First-principles data

DFT-LDA predicts that In4GaAsSb4 in R-3m, rhombohedral (pressure: 0.5 GPa) has an atomic volume of 24.9 Å³ per atom.
revPBE+U predicts that the magnesium zinc oxide Mg3ZnO4 in Pm-3m, cubic has an energy relative to the R-3m phase of -4.93 meV per atom.
DFT (PBEsol) gives In3Al2PSb4 in R3m, rhombohedral a ρ of 4.990 g/cc, an average distance from each atom to its closest neighbor of 2.668 angstrom, a unit-cell edge length a of 4.409 angstrom, a c-axis length of 54.34 angstrom and a ⟨d_NN⟩ (P site, 4-fold coordination) of 2.593 angstrom.
PBE+U gives the rubidium manganese oxide Rb3Mn8O17 in Cm, monoclinic a unit-cell edge length a of 15.76 angstrom, a lattice constant b of 3.968 angstrom, a c-axis length of 11.72 angstrom and a lattice parameter β (conventional cell) of 96.50 deg.
vdW-DF-cx gives GeSn4C in P3m1, trigonal an atomic volume of 27.1 Å³ per atom.
DFT (PBEsol) predicts that K2La2SiC3O12 in Pm, monoclinic ((001) biaxial strain, ε = +2.25%) has a m_e* of 0.97 m_0.
DFT (PBEsol) gives the Ru-Ir compound RuIr in P-6m2, hexagonal ((0001) biaxial strain, ε = -1.2%) a calculated VBM–CBM gap of 0.00 eV.
r2SCAN meta-GGA predicts that GeIn2S2Te2 in I-4m2, tetragonal (remark: doubtful) has a density of states within about 0.2 eV of the Fermi energy of 0.211 states/eV per atom.